Nb₂WS₂Se₄ (space group P3m1, no. 156) by rVV10 (remark: without LO-TO splitting) → top zone-centre optical mode 360 cm^-1
Sc3VO4Br4 (space group Fmm2) by r2SCAN+D3(BJ) (remark: without LO-TO splitting) → top zone-centre optical mode 660 cm^-1